We ran PET-OMAD-S (machine-learned potential) on ordered TiSi0.625Ge0.375 (space group #10) (+3% uniaxial strain along [001]) (remark: doubtful) and found that its strain energy per atom is 7.501 meV/atom and its uniaxial stress (+ tensile, − compressive) is 5.401 GPa.